First-principles data

Compound & Space group & Theory & Real part of the complex refractive index at 589 nm with excitonic effects \\
\hline
ordered Mg$_{0.25}$Zn$_{0.75}$S & P-4m2 & G0W0+BSE & 2.352 \\